First-principles data

[CCSD(T)//ωB97X-D3(BJ)] gas-phase VO2(OH) fragmenting into VO(OH) and atomic oxygen (remark: not checked against measurements; some of this molecule's thresholds have a large triples correction): bond dissociation energy (BDE) at 0 K = 6.06 eV
[r2SCAN-D4//ωB97X-D3(BJ)] gas-phase dissociation SiF2(NEt2) → SiF(NEt2) + F (remark: not checked against measurements): bond dissociation energy (BDE) at 0 K = 4.74 eV
[PBE0-D3(BJ)//ωB97X-D3(BJ)] gas-phase dissociation SnMe(NMe2)3 → SnMe(NMe2)2 + NMe2 (remark: not checked against measurements): bond dissociation energy (BDE) at 0 K = 2.34 eV
[CCSD(T)//ωB97X-D3(BJ)] gas-phase SnOCl fragmenting into SnO and atomic chlorine (remark: not checked against measurements): bond dissociation energy (BDE) at 0 K = 1.67 eV
[CCSD(T)//ωB97X-D3(BJ)] gas-phase YCl3(OH2) fragmentation yielding YCl3 and H2O (remark: not checked against measurements): bond dissociation energy (BDE) at 0 K = 1.20 eV
[CCSD(T)//ωB97X-D3(BJ)] gas-phase ZrBr2 fragmenting into ZrBr and atomic bromine (remark: not checked against measurements; a ground state's spin is unsure): bond dissociation energy (BDE) at 0 K = 4.78 eV
[PBE0-D3(BJ)//ωB97X-D3(BJ)] gas-phase NHBr fragmenting into NBr and atomic hydrogen (remark: not checked against measurements): bond dissociation energy (BDE) at 0 K = 3.34 eV
[ωB97M-V//ωB97X-D3(BJ)] gas-phase dissociation isoprene → CH3C(CH2)CHCH + H, parent molecule: 2-methyl-1,3-butadiene (remark: not checked against measurements): bond dissociation energy (BDE) at 0 K = 4.72 eV
[ωB97M-V//ωB97X-D3(BJ)] the gas-phase dissociation Zr(MeCp)(OMe) → Zr(MeCp) + OCH3 (remark: not checked against measurements; a ground state's spin is unsure): bond dissociation energy (BDE) at 0 K = 5.18 eV
[r2SCAN-D4//ωB97X-D3(BJ)] gas-phase dissociation SiH(NEt2) → SiH + NEt2 (remark: not checked against measurements): bond dissociation energy (BDE) at 0 K = 3.80 eV
[PBE0-D3(BJ)//ωB97X-D3(BJ)] gas-phase YCl2(NCO) fragmenting into YCl(NCO) and atomic chlorine (remark: not checked against measurements): bond dissociation energy (BDE) at 0 K = 5.23 eV
[r2SCAN-D4//ωB97X-D3(BJ)] the gas-phase dissociation Mo(tBu)Cl5 → Mo(tBu)Cl4 + Cl (remark: not checked against measurements; the neutral has a lower form): bond dissociation energy (BDE) at 0 K = 1.64 eV
[r2SCAN-D4//ωB97X-D3(BJ)] the gas-phase dissociation PEt2 → PEt + C2H5 (remark: not checked against measurements): bond dissociation energy (BDE) at 0 K = 2.59 eV
[PBE0-D3(BJ)//ωB97X-D3(BJ)] gas-phase dissociation WO2(OMe)2 → WO2(OMe) + OCH3 (remark: not checked against measurements): bond dissociation energy (BDE) at 0 K = 4.48 eV
[r2SCAN-D4//ωB97X-D3(BJ)] gas-phase dissociation SiH3(StBu) → SiH3 + StBu (remark: not checked against measurements): bond dissociation energy (BDE) at 0 K = 3.42 eV
[CCSD(T)//ωB97X-D3(BJ)] gas-phase HfF2(OH)2 fragmenting into HfF(OH)2 and atomic fluorine (remark: not checked against measurements): bond dissociation energy (BDE) at 0 K = 6.95 eV
[PBE0-D3(BJ)//ωB97X-D3(BJ)] gas-phase OsCl4 fragmenting into OsCl3 and atomic chlorine (remark: not checked against measurements; a ground state's spin is unsure): bond dissociation energy (BDE) at 0 K = 2.90 eV
[r2SCAN-D4//ωB97X-D3(BJ)] gas-phase dissociation TiCl(OEt) → TiCl + OEt (remark: not checked against measurements; a structure keeps a stray imaginary mode): bond dissociation energy (BDE) at 0 K = 4.66 eV
[PBE0-D3(BJ)//ωB97X-D3(BJ)] gas-phase dissociation PCl2(OSiMe3) → PCl(OSiMe3) + Cl (remark: not checked against measurements): bond dissociation energy (BDE) at 0 K = 3.49 eV
[ωB97M-V//ωB97X-D3(BJ)] gas-phase CF3COOH fragmenting into CF2C(O)OH and atomic fluorine, parent molecule: trifluoroacetic acid (remark: not checked against measurements): bond dissociation energy (BDE) at 0 K = 5.01 eV
[B2GP-PLYP-D3(BJ)//ωB97X-D3(BJ)] the gas-phase dissociation WO2Me2 → W(O)Me2 + O (remark: not checked against measurements; a ground state's spin is unsure): bond dissociation energy (BDE) at 0 K = 7.93 eV
[ωB97M-V//ωB97X-D3(BJ)] gas-phase dissociation Ir(C5Me5)(C2H4) → Ir(C5Me5) + C2H4 (remark: not checked against measurements; a ground state's spin is unsure): bond dissociation energy (BDE) at 0 K = 2.96 eV
[ωB97M-V//ωB97X-D3(BJ)] gas-phase SiHFClI fragmenting into SiFClI and atomic hydrogen (remark: not checked against measurements): bond dissociation energy (BDE) at 0 K = 3.88 eV
[ωB97M-V//ωB97X-D3(BJ)] the gas-phase dissociation Ta(NtBu)(NH2)3 → Ta(NH2)3 + NtBu (remark: not checked against measurements): bond dissociation energy (BDE) at 0 K = 6.05 eV
[B2GP-PLYP-D3(BJ)//ωB97X-D3(BJ)] the gas-phase dissociation BF3(NH3) → BF3 + NH3 (remark: not checked against measurements): bond dissociation energy (BDE) at 0 K = 0.81 eV
[ωB97M-V//ωB97X-D3(BJ)] gas-phase dissociation HfBr(NMe2)3 → Hf(NMe2)3 + Br (remark: not checked against measurements): bond dissociation energy (BDE) at 0 K = 5.01 eV
[ωB97M-V//ωB97X-D3(BJ)] the gas-phase dissociation SiCl2(NMe2) → SiCl(NMe2) + Cl (remark: not checked against measurements): bond dissociation energy (BDE) at 0 K = 2.58 eV
[r2SCAN-D4//ωB97X-D3(BJ)] gas-phase dissociation SiI(OMe)2 → SiI(OMe) + OCH3 (remark: not checked against measurements): bond dissociation energy (BDE) at 0 K = 2.99 eV
[PBE0-D3(BJ)//ωB97X-D3(BJ)] gas-phase dissociation AuMe(PH3) → AuMe + PH3 (remark: not checked against measurements): bond dissociation energy (BDE) at 0 K = 1.50 eV
[ωB97M-V//ωB97X-D3(BJ)] gas-phase TiCl2I fragmenting into TiClI and atomic chlorine (remark: not checked against measurements): bond dissociation energy (BDE) at 0 K = 4.30 eV
[r2SCAN-D4//ωB97X-D3(BJ)] the gas-phase dissociation YCl3(NCMe) → YCl3 + MeCN, NCMe: acetonitrile (remark: not checked against measurements): bond dissociation energy (BDE) at 0 K = 1.35 eV
[r2SCAN-D4//ωB97X-D3(BJ)] gas-phase BF(NH2)2 fragmenting into B(NH2)2 and atomic fluorine (remark: not checked against measurements): bond dissociation energy (BDE) at 0 K = 7.02 eV